Computed values

crystal, symmetry, case, functional, theoretical bandgap [eV]
TaMo3(100) slab, P4/nmm, 9.5 Å slab, HSE06, 0.00